formula & case & functional & remark & In 1s binding energy shift in the initial-state approximation, relative to the In mean in the pristine film [eV] & initial-state chemical shift of the In 1s XPS binding energy from the same atom's defect-free value [eV] \\
\hline
In-Ga-O in the amorphous phase (In:Ga at. ratio 3:1) & In atom (bonded to 6 O; 2.54 Å from the defect) at interstitial H (charge +1; as a hydroxyl; nearest metals In at 2.5 Å, In at 2.7 Å, In at 2.9 Å, In at 3.0 Å and In at 3.1 Å) & r²SCAN & not checked against measurements; a learned potential made the glass; without the cell's charged background, about 0.2 eV higher per unit of positive charge; with the core hole its sign may differ & 0.80 & 0.41 \\
amorphous In-Ga oxide (In:Ga = 2:1) & In atom (bonded to 5 O; to 6 O without the defect; 2.87 Å from the defect) at interstitial H (charge -1; as a hydroxyl; nearest metals In at 2.6 Å, In at 2.6 Å, In at 2.6 Å, Ga at 2.8 Å and In at 2.9 Å) & r²SCAN & not checked against measurements; a learned potential made the glass; it may ionize in a larger cell; metals trap two of the electrons, and in HSE06 such forms are almost never as stable as charge +1; without the cell's charged background, about 0.2 eV higher per unit of positive charge; with the core hole its sign may differ & -0.10 & -0.24 \\
In-Ga-Zn oxide (amorphous, 4:1:1 metal atomic ratio) & In atom (with a share of the trapped electrons; neighbours O at 2.17, 2.19, 2.19 and 2.27 Å; nearest metal In at 2.99 Å; 1.89 Å from the defect) at an O vacancy with one H 2.9 Å away (charge -1; as H on metal; the missing O was bonded to 3 In and 1 Zn; the metals nearest to the vacant site are In at 1.9 Å, In at 2.1 Å, Zn at 2.2 Å, In at 2.2 Å and In at 3.6 Å) & r²SCAN & not checked against measurements; a learned potential made the glass; it may ionize in a larger cell; metals trap two of the electrons, and in HSE06 such forms are almost never as stable as charge +1; without the cell's charged background, about 0.2 eV higher per unit of positive charge; with the core hole its sign may differ & 0.32 & 0.12 \\
amorphous In-Zn oxide (In:Zn = 5:1) & In atom (bonded to 6 O; 2.60 Å from the defect) at interstitial H (charge -1; as a hydroxyl; nearest metals Zn at 2.6 Å, In at 2.6 Å, In at 2.7 Å, In at 2.8 Å and In at 2.8 Å) & r²SCAN & not checked against measurements; a learned potential made the glass; it may ionize in a larger cell; metals trap two of the electrons, and in HSE06 such forms are almost never as stable as charge +1; includes a lasting rearrangement of the glass; without the cell's charged background, about 0.2 eV higher per unit of positive charge; with the core hole its sign may differ & -0.11 & 0.26 \\
In-Ga-Zn oxide (amorphous, 10:1:1 metal atomic ratio) & In atom (bonded to 6 O; 3.97 Å from the defect) at an O vacancy with one H 3.3 Å away (charge -1; as H on metal; the missing O was bonded to 2 Ga and 1 Zn; the metals nearest to the vacant site are Ga at 1.6 Å, In at 2.0 Å, Ga at 2.2 Å, Zn at 3.3 Å and In at 3.7 Å) & r²SCAN & not checked against measurements; a learned potential made the glass; it may ionize in a larger cell; metals trap two of the electrons, and in HSE06 such forms are almost never as stable as charge +1; includes a lasting rearrangement of the glass; without the cell's charged background, about 0.2 eV higher per unit of positive charge; with the core hole its sign may differ & -0.62 & 0.25 \\